DFT results

trigonal V2N [P-31m], Zr impurity, rich limits from the elemental reference phases or the onset of spontaneous vacancy formation, neglecting secondary compound phases | r2SCAN (remark: this method missed its lab check) | equilibrium activation energy for diffusion by the V vacancy mechanism, relative to its most stable site (V-rich limit): 5.08 eV | equilibrium activation energy for diffusion by the V vacancy mechanism, relative to its most stable site (N-rich limit): 3.44 eV
hexagonal VN [P-6m2], K impurity, rich limits from the elemental reference phases or the onset of spontaneous vacancy formation, neglecting secondary compound phases | r2SCAN (remark: this method missed its lab check; a structure wasn't relaxed in its final electronic state; this route is in doubt) | equilibrium activation energy for diffusion by the V vacancy mechanism, relative to its most stable site (V-rich limit): 6.30 eV | equilibrium activation energy for diffusion by the V vacancy mechanism, relative to its most stable site (N-rich limit): 3.59 eV